Computed values

Formula  Space group  Case  Functional  Remark  Result
amorphous gallium zinc oxide with an atomic Ga:Zn ratio of 1:1  -  O atom (bonded to 3 Ga and 1 Zn; 2.87 Å from the defect) at interstitial H (charge +1; as a hydroxyl; nearest metals Zn at 2.2 Å, Zn at 2.5 Å, Ga at 2.7 Å, Zn at 2.7 Å and Ga at 2.8 Å)  HSE06 on r2SCAN geometries  such values missed their lab check; a learned potential made the glass; includes a lasting rearrangement of the glass  ¹⁷O quadrupolar coupling constant C_Q 3.74 MHz
alpha-quartz SiO2  #154  substitutional Ge on the Si site neighboring substitutional Sn on the Si site (Ge_Si–Sn_Si), overall spin moment 0 μB when the defect charge is 0, 1 μB when it is -1  DD-r2SCAN  the same atoms are lower as another defect; such values missed their lab check  relaxation energy in charge state 0, from the equilibrium geometry of charge state -1 2.30 eV; relaxation energy in charge state -1, from the equilibrium geometry of charge state 0 1.83 eV
Al1 N1  -  substitutional Mo on the Al site (Mo_Al), charge +1, spin 1, about C3v symmetry, nucleus: N with 3 Al at 1.90 to 1.92 Å and 1 Mo at 1.96 Å, 1.96 Å from the atom with the most spin, mean of 3 alike  HSE06  -  PAW-sphere p spin population of the atom 0.019 electrons
OsSi  Pm-3m  -  PBEsol + non-self-consistent spin-orbit coupling on rescaled r2SCAN geometries  not checked against measurements  bulk Sharvin conductance per unit area in the [110] direction at 300 K 0.342 ×10¹⁵ S/m²
amorphous In-Ga-Zn oxide (In:Ga:Zn = 4:1:1)  -  O atom (bonded to 2 In, 1 Ga and 1 Zn at 2.00 to 2.24 Å), defect-free, quenched sample 6  r²SCAN  such values missed their lab check; a learned potential made the glass  ¹⁷O quadrupolar coupling constant C_Q -3.19 MHz; η_Q 0.57
SrF2(s)  Fm-3m  etch reaction SrF2(s) + 2 CH3COOH(g) → Sr(CH3COO)2(g) + 2 HF(g)  r2SCAN+rVV10  -  overall reaction energy, normalised to the number of atoms removed 3.89 eV
adsorbed Ni(CO)2 on Si-terminated NiSi2(111) carrying 15.6 pre-adsorbed Ni per nm²  -  in-plane cell area 1.15 nm²  rev-vdW-DF2  this method missed its lab check on clean surfaces  reaction energy to form it from solid nickel and gaseous CH4, H2O and H2 2.37 eV; ΔE_ads relative to the clean surface (positive = weaker adsorption) -0.61 eV
amorphous mixed oxide of indium, gallium and zinc in the atomic proportions 3:1:2  -  Ga atom (bonded to 4 O; 3.84 Å from the defect) at an O vacancy (charge +2; the missing O was bonded to 4 In; nearest metals In at 2.3 Å, In at 2.4 Å, In at 2.5 Å, In at 2.6 Å and Ga at 3.5 Å)  LAK on r2SCAN geometries  such values missed their lab check; a learned potential made the glass  C_Q(⁷¹Ga) 16.6 MHz
rutile TiO2  -  substitutional Pd on the Ti site (Pd_Ti), overall spin moment 0 μB when the defect charge is 0, 1 μB when it is -1  HISS  depends on the cell's size; the host also self-traps holes; such values missed their lab check  emission bandwidth at 0 K for hole capture by a center of charge -1 0.66 eV
reaction Rh(cod)(Cp)* → Rh(cod)* + (Cp)* on Rh(211) precovered with 1.1 (Cp) per nm²  -  1.78 nm² cell, cod: 1,5-cyclooctadiene  harmonic transition-state theory on RPBE//rev-vdW-DF2  an adsorbate's ring lies on the surface, and has nearly left its metal; may be too fast, as any rise to the separated fragments isn't counted; the reactant is unbound in this method, so this means little  log10 of the forward rate constant in s⁻¹ at 200 °C 12.0; log10 of the forward rate constant in s⁻¹ at 300 °C 12.3; log10 of the forward rate constant in s⁻¹ at 400 °C 12.4
Si4O5N2 on Si(001)  -  Si atom (bonded to 1 F at 1.58 Å, 2 O at 1.64 to 1.65 Å and 1 N at 1.75 Å; bonded to the added F; 2.4 Å into the amorphous Si4O5N2 from the interface) at an O vacancy with added F (charge 0; spin moment 1 μB; 2.1 Å into the amorphous Si4O5N2 from the interface) in a stack  HSE06 ΔSCF  atoms' shifts narrowly missed their lab check; one small model of the interface; the mean of any spin-split line; the frozen core made Si's shifts 12% too large in test molecules; includes this model's interface dipole  Si 2p binding energy shift with respect to the average in the interior of defect-free silicon 4.38 eV
amorphous In-Zn oxide (In:Zn = 1:1)  -  Zn atom (bonded to 4 O at 1.91 to 2.10 Å), defect-free, quenched sample 7  r²SCAN  such values missed their lab check; a learned potential made the glass  zinc-67 quadrupolar coupling C_Q 25.0 MHz; η_Q 0.67
Te1 Zn1  -  substitutional F on the Te site (F_Te), q = +1, F relaxed off-site, no electron–phonon scattering, defect density 1e20 cm⁻³  PBEsol (partly with r2SCAN force constants) + T-matrix and Boltzmann transport  the same calculation in r2SCAN missed its lab check on dopants that give free carriers; the defect's scattering is probably a little low  mode-averaged phonon-defect scattering rate at 0.5 THz with only the interatomic force constants (IFCs) perturbed 0.98 ns⁻¹; mode-averaged phonon-defect scattering rate at 1 THz with only the interatomic force constants (IFCs) perturbed 84 ns⁻¹; mode-averaged phonon-defect scattering rate at 1.5 THz with only the interatomic force constants (IFCs) perturbed 61 ns⁻¹; mode-averaged phonon-defect scattering rate at 2 THz with only the interatomic force constants (IFCs) perturbed 65 ns⁻¹
bare amorphous Al2O3  -  C atom (bonded to 3 H and Si; one of 3 alike) of intact adsorbed SiMe3Cl, coverage 0.90 per nm²  PBEsol ΔSCF on r2SCAN+rVV10 geometries  not checked against measurements; one small patch, and a learned potential made the glass; at best metastable, as a reacted form is lower  shift of the carbon 1s binding energy from that of carbon bonded to 3 H and one Si in trimethylsilyl chloride vapour 0.12 eV
zinc-blende-type ZnO alloyed with In, with cation-site fractions of 12.5% In and 6.25% compensating vacancies  -  cell and ions relaxed to zero stress, single Zn39In6O48 SQS cell  r²SCAN  not checked against measurements  energy difference from the wurtzite phase, E − E_wurtzite 27.1 meV per formula unit
Hf1 O2  #29  substitutional Mg on the Hf site (Mg_Hf), charge -1, spin 1/2, about C1 symmetry, nucleus: Mg with 6 O at 2.10 to 2.22 Å, part of the defect, 2.11 Å from the atom with the most spin  PBEsol on HSE06 geometries  this charge is never the stable one; the electron may be partly the host's own  ²⁵Mg NQCC 5.10 MHz; spin density integrated over the atom's Voronoi cell -0.004 electrons
cubic Y2O3  Ia-3  Ca on Y's site next to Ge on Y's site, in its lowest form at each charge  DD-r2SCAN  its two charges lie on unlike sites or axes; not checked against measurements  transition level ε(0/+) measured from the VBM 1.73 eV; pressure coefficient of the energy separation from the VBM up to the (+1/0) level -9 meV/GPa; pressure derivative of the (+1/0) level depth below the conduction-band minimum 39 meV/GPa
4H-SiC  #186  substitutional P on the C site neighboring substitutional P on the Si site (P_C–P_Si), C_h–Si_k site pair, total magnetization 0 μ_B (q = +2) and 1 μ_B (q = +1)  HISS  one charge is never the lowest (negative U); the pair isn't bound at some charges; this method missed its lab check  transition level ε(+/2+) measured from the VBM 2.88 eV; transition level ε(+/2+) measured down from the CBM 0.80 eV
O vacancy near the interface of HfO2/SiO2 on the (110) surface of Si  -  0.4 Å into the amorphous SiO2 from interface 3, the second interface of SiO2 with HfO2, total charge 0, reaction: Si-Si + H2 → Si-H + H-Si  r2SCAN + transition-state theory with a kT/h prefactor  one path at one site in one model; the reactants have a lower arrangement; not checked against measurements  log10(k_f/s⁻¹) with zero-point energy correction at 125 °C -14.0; log10(k_f/s⁻¹) with zero-point energy correction at 400 °C -2.8
amorphous mixed oxide of indium, gallium and zinc in the atomic proportions 2:1:1  -  O atom (bonded to 3 In and 1 Ga at 1.95 to 2.26 Å), quenched, defect-free, sample ID 8  r²SCAN  such values missed their lab check; a learned potential made the glass; the sign means little, as η is near 1  ¹⁷O quadrupolar coupling constant C_Q 1.91 MHz; η_Q 0.98
Mg-doped 3C-SiC (F-43m) with 6.25% of the Si sites substituted (3.0×10²¹ cm⁻³)  -  neutral dopants arranged periodically, fixed undoped r2SCAN cell, without spin-orbit interaction  HSE06 on r2SCAN geometries  not checked against measurements; unreliable, as the coarse k-mesh may polarize the carriers falsely; its carriers are neither clearly free nor bound  net magnetic moment per dopant 2 μ_B; spin magnetic moment at the Mg site 0.06 μ_B; magnetic moment on the neighbours of Mg 0.76 μ_B
β-Ga2O3  -  substitutional Mg on the Ga site neighboring substitutional Si on the Ga site (Mg_Ga–Si_Ga), charge +1, spin 1/2, on the Ga site with 4 O at a mean 1.84 Å and the Ga site with 6 O at a mean 2.00 Å, about C1 symmetry, nucleus: Ga with 4 O at 1.83 to 1.87 Å, 4.36 Å from the atom with the most spin  DD-PBE0 on HSE06 geometries  -  spin density integrated over the atom's Voronoi cell 0.001 electrons
Si0.5Ge0.5(100)-(2×1), with one Cl on each dimer atom, after adsorbing 6.5 O per nm²  -  reaction 1/2 O2(g) → O(surface), 1.23 nm² cell  RPBE//r2SCAN+rVV10  r2SCAN+rVV10 missed its lab check on metals; a rebuilt layer, which a real surface needn't reach; one random arrangement of the alloy  average reaction energy from zero to this coverage -3.57 eV; ΔE_r averaged over the coverage interval starting at 3.3 nm⁻² and ending at this coverage -4.04 eV
[TeF4(OH)]⁻(aq)  -  distorted square-based pyramid, 2S+1 = 1  ωB97M-V/SMD//B3LYP-D4 with no outer waters  -  minimum tellurium–fluorine Wiberg bond index 0.43; highest tellurium–fluorine Wiberg bond order 0.45; Te–OH Wiberg bond index 0.73